Simulation summary

1. La2 Sn5 (P2/m, #10), V_{La}^0 center (10-fold site), 28-atom cell: HSE electronic density of states near the Fermi level (within about 0.4 eV) 0.453 states/eV per atom
2. Ca1 In7 Pd2 (I4/mmm, #139): PET-OMat-S (machine-learned potential) GH 23.47 GPa, isotropic Young's modulus in the Voigt–Reuss–Hill (VRH) scheme 61.52 GPa, single-crystal elastic constant C11 89.80 GPa, single-crystal elastic constant C12 28.88 GPa, single-crystal elastic constant C13 41.44 GPa, single-crystal elastic constant C33 85.07 GPa